First-principles data

amorphous InGaZnO4 quenched at 270 K/ps, Ga atom (bonded to 4 O at 1.80 to 1.89 Å) (the higher in coupling of 2 such), melt-quench model no. 5, without defects by HSE06 on r2SCAN geometries (remark: such values missed their lab check; a learned potential made the glass; the sign means little, as η is near 1) → ⁷¹Ga QCC (C_Q) 17.9 MHz